Computed values

Calculations on tetragonal Zn₄Pt₅Rh [P4/mmm] with DFT (r2SCAN) yield an unscreened plasma frequency of 6.08 eV, a root-mean-square Fermi velocity of 7.55 ×10⁵ m/s, a ρλ of 11.2 ×10⁻¹⁶ Ω m², a smallest intraband plasma frequency of 5.16 eV, a largest principal plasma frequency of 6.49 eV and a ρ × λ (best axis) of 9.44 ×10⁻¹⁶ Ω m².

With DFT (r2SCAN), we obtain for orthorhombic FeNb₂B₂ [Immm] an absorptive part of the interband relative permittivity at 3 eV of 17 and an absorptive part of the interband relative permittivity at 5 eV of 12.

With hybrid DFT (HSE06), we obtain for C12H18O5 [Pc] a calculated bandgap energy of 4.70 eV.

Calculations on orthorhombic CdEu₂As₂ [Cmc2₁] with r²SCAN+rVV10 yield a n(Eu 5d) per atom summed over filled states of 1.6, a n(Eu 4f) per atom summed over filled states of 6.9, a normalized first moment of the occupied Eu 4f projected density of states about EF of -0.35 eV, a n(Cd 4d) per atom summed over filled states of 9.9, a normalized first moment of the occupied Cd 4d projected density of states about EF of -9.76 eV and a n(As 4s) per atom summed over filled states of 1.5.

Calculations on orthorhombic MnCuBi₂Se₅ [Cmc2₁] with r²SCAN+rVV10 yield a mean Bader charge on bismuth atoms of 1.10 e, a mean Bader charge on copper atoms of 0.42 e, a mean Bader charge on manganese atoms of 1.17 e and a mean Bader charge on selenium atoms of -0.76 e.

With DFT (r2SCAN), we obtain for orthorhombic PdNiB [Fdd2] a density of states at the Fermi level of 0.39 per eV per atom.

Calculations on Sc3IrO [Cmcm] with DFT (r2SCAN) yield a bare intraband plasma frequency ħω_p of 2.38 eV, a lowest unscreened intraband plasma energy over electric-field directions of 1.88 eV, a lowest bulk plasmon energy of 8.66 eV, a −ε1/ε2 at 633 nm of 0.06, a solar absorptivity of the opaque material of 50 % and a luminous transmittance T_lum for a 10 nm thin film of 38 %.

Calculations on tetragonal AuRhY₂ [P4/mmm] with DFT (r2SCAN) yield a n(Y 4d) per atom summed over filled states of 2.1, a normalized first moment of the occupied Y 4d projected density of states about EF of -2.55 eV, a n(Rh 4d) per atom summed over filled states of 8.4, a normalized first moment of the occupied Rh 4d projected density of states about EF of -2.44 eV, a n(Au 5d) per atom summed over filled states of 9.6 and a normalized first moment of the occupied Au 5d projected density of states about EF of -5.15 eV.

With DFT (r2SCAN), we obtain for tetragonal GaZr₂Mg [P4/mmm] an EFG Vzz (Mg) of -1.36 ×10²¹ V/m², a η of the EFG at Mg of 0.00, an absolute value of the nuclear quadrupole coupling constant of magnesium of 6.56 MHz, a Mg NQR frequency ν_NQR (highest line) of 1.97 MHz, an EFG Vzz (Zr) of 3.83 ×10²¹ V/m² and a η of the EFG at Zr of 0.36.

With DFT (r2SCAN), we obtain for monoclinic OsLiO₄ [P2/c] a n(Os 5d) per atom summed over filled states of 4.9, a normalized first moment of the occupied Os 5d projected density of states about EF of -6.69 eV, a n(O 2p) per atom summed over filled states of 4.7 and a normalized first moment of the occupied O 2p projected density of states about EF of -4.61 eV.

Calculations on triclinic C₁₆H₂₆B₂N₂O₈ [P1] with hybrid DFT (HSE06) yield a calculated Eg^dir of 5.21 eV and a calculated band gap including spin-orbit coupling of 5.21 eV.

With DFT (r2SCAN), we obtain for monoclinic Bi₂RhCa₈ [C2/m] a mean Bader charge on calcium atoms of 1.11 e, a mean Bader charge on rhodium atoms of -4.09 e and a mean Bader charge on bismuth atoms of -2.38 e.